Calculations on silicon-site scandium paired with a vacancy on the carbon sublattice in 4H-silicon carbide (P6<sub>3</sub>mc) (at the h site of C and the k site of Si, spin moment 0 μB in charge state -1 and 1 μB in charge state -2) with HISS + one-dimensional multiphonon theory with HSE06 coupling (remark: the spin is unsure; a lower electronic state was found; such values missed their lab check badly, and real capture can be far faster) yield a direct multiphonon capture cross-section at 300 K (electron capture at charge -1) of 4e-18 cm².
With PBEsol (partly with r2SCAN force constants) + T-matrix and Boltzmann transport, we obtain for Ir on In's site in ZnInGaO4 (R3m) (ordered model, neutral, 1e20 defects/cm³, 300 K, relaxation-time approximation) (remark: the same calculation in r2SCAN missed its lab check; the real, disordered material conducts heat much less well) a phonon frequency (below which 50% of the heat is carried) of 1.7 THz and a phonon mean free path (below which 50% of the heat is carried) of 160 nm.